Computed values

Compound & System & Theory & Remark & Stable charge state at the VBM of 4H-SiC [e] & Thermodynamically stable charge state with the Fermi level at the 4H-SiC CBM [e] \\
\hline
•C≡Si3 center with Br added close to the SiO2/4H-SiC{0001} interface & 0.9 Å inside 4H-SiC from interface 2, SiO2/4H-SiC on the (000-1) C face & HISS & one site in one model; shallow levels aren't counted; a lower structure may be missing; its depth differs with its charge & 1 & 0.00 \\